| crystal | case | theory | remark | result |
|---|---|---|---|---|
| bare monoclinic ZrO2(-111) | surface Zr atom (bonded to 6 O, and to F of the adsorbate; 0.9 Å below the adsorbate-free surface's top heavy atom; one of 3 alike) beside reacted WF6 (split into F5W (on O and Zr) and F (on Zr)), coverage 0.75 per nm² | PBEsol ΔSCF on r²SCAN+rVV10 geometries | its lab check passed, but had no case like this; other products may be lower; less sure for a transition metal in a compound | ΔBE(Zr 3d5/2) vs. the substrate peak 0.25 eV |
| amorphous SiO2 surface with OH at an areal density of 4.1 nm⁻² | Zr atom (in C7H11NZr; bonded to N and 5 C, and to 2 O of the surface) of the adsorbed product of the step O-H* + O-Zr(C5H5)(NMe2)2* → (O)2Zr(C5H5)(NMe2)* + HNMe2 (earlier: ZrCp(NMe2)3 binds at O-H and loses NMe2 as HNMe2), coverage 0.69 × 10¹⁴ cm⁻² | PBEsol ΔSCF on r²SCAN+rVV10 geometries | not checked against measurements; one small patch, and a learned potential made the glass; the surface is metastable, as it has a lower form; the product may have lower forms; less sure for a transition metal in a compound | core-level Zr 3d5/2 binding-energy shift (relative to Zr bonded to 3 N and 5 C in gaseous ZrCp(NMe2)3) 2.04 eV |
| bare Si(100), with buckled dimers (p(2×2)) | Zr atom (in Cl2Zr; bonded to 2 Cl, and to 3 Si of the surface) of reacted ZrCl4 (split into Cl2Zr (on Si) and 2 × Cl (on Si)), coverage 0.85 per nm² | HSE06 ΔSCF on r²SCAN+rVV10 geometries | not checked against measurements; other products may be lower; less sure, as electrons probably drifted into a level that the hole pulls down; less sure for a transition metal in a compound | zirconium 3d5/2 core-electron binding energy shift (ΔCEBE) from Zr bonded to 4 Cl in gaseous ZrCl4 -3.74 eV |